DFT results

BaWF6 (Fm-3m, #225)
functional: GGA-PBEsol
remark: doubtful: the average over energy may be far from the value at the Fermi level itself, and can even change the other way
density of states within about 0.2 eV of the Fermi energy: 1.919 states/eV per atom